Computed values

According to PBEsol, the ZnNi4Sc5(110) surface (P4/mmm, tetragonal) (8.9 Å thick film) has a D(E) averaged from about 0.2 eV below to about 0.2 eV above EF of 0.777 states/eV per atom.